Computed values

With r²SCANh, we obtain for Na3WO4Cl in P4/nmm a computed smallest valence-to-conduction band separation at the same k-point of 6.18 eV.